DFT results

[DFT-HSE06] KAuS3 (space group C2/c), (001) surface, 3.4 Å film: mean distance to the nearest neighbour = 2.358 Å, distance between the film's outermost nuclei = 2.286 Å, shortest distance between two atoms = 2.074 Å